compound & space group & case & functional & nearest-neighbour Gd–As distance, charge state 0 [Å] & off-centre displacement of the Gd atom at charge 0 [Å] \\
\hline
luzonite Ga0.75Al0.25As & P-43m, cubic & Gd_Al center, ordered alloy & DD-RSH-CAM & 2.73 & 0.05 \\